DFT results

When Au2GaAl3 (space group Pmmm) is calculated with GGA-PBE, the density of states within about 0.2 eV of the Fermi level is 0.391 states/eV per atom. We ran r2SCAN meta-GGA on Sn2SbBr (space group Amm2) (at 1.5 GPa) and found that its density of states within about 0.2 eV of the Fermi level is 0.282 states/eV per atom and its mean Fermi velocity is 5.786 10⁵ m/s. We ran vdW-DF-cx on orthorhombic Sn₈AuSb (space group No. 21) (biaxially strained by +0.75% in the (010) plane) and found that its density of states within about 0.2 eV of the Fermi level is 0.475 states/eV per atom. When Si5C3Ge2 (space group R3m) (+1% biaxial strain in the (0001) plane, other dimensions held) is calculated with GGA-PBEsol, the density of states within about 0.2 eV of the Fermi level is 0.228 states/eV per atom. When monoclinic ZrHfCo₄Si₄ (space group No. 12) (under biaxial strain of +2% in the (010) plane, other dimensions fixed) is calculated with GGA-PBEsol, the density of states within about 0.2 eV of the Fermi level is 0.536 states/eV per atom, the energy relative to the unstrained cell is 14.82 meV/atom and the mean in-plane stress, positive in tension is 8.635 GPa. We ran PBE+D3(BJ) on VSnSe4 (space group P-3m1) (+2.25% biaxial strain in the (0001) plane) and found that its density of states within about 0.2 eV of the Fermi level is 0.534 states/eV per atom, its spin polarisation near the Fermi level is 74.07 %, its largest spin moment on one atom is 1.381 μB, its energy relative to the unstrained cell is 7.563 meV/atom and its mean in-plane stress, positive in tension is 2.263 GPa. We ran RPBE on hexagonal MoTaS₂Se₂ (space group No. 187) (biaxially strained by -1% in the (0001) plane) and found that its density of states within about 0.2 eV of the Fermi level is 0.462 states/eV per atom. When orthorhombic NbTi (space group No. 59) is calculated with GGA-PBE, the density of states within about 0.2 eV of the Fermi level is 1.136 states/eV per atom. When hexagonal ReNbS₄ (space group No. 187) (under an applied pressure of 2 GPa) is calculated with rev-vdW-DF2, the density of states within about 0.2 eV of the Fermi level is 0.770 states/eV per atom. When hexagonal InCoNi (space group No. 194) is calculated with GGA-PBEsol, the density of states within about 0.2 eV of the Fermi level is 1.146 states/eV per atom, the spin polarisation near the Fermi level is -35.40 % and the largest spin moment on one atom is 0.441 μB. When Ba2TiMnSb4 (space group I-4m2) is calculated with r2SCAN meta-GGA (remark: doubtful), the density of states within about 0.2 eV of the Fermi level is 0.458 states/eV per atom, the spin polarisation near the Fermi level is -85.06 % and the largest spin moment on one atom is 3.987 μB. When orthorhombic NbOS (space group No. 65) (under an applied pressure of 6 GPa) is calculated with r2SCAN meta-GGA, the density of states within about 0.2 eV of the Fermi level is 0.459 states/eV per atom.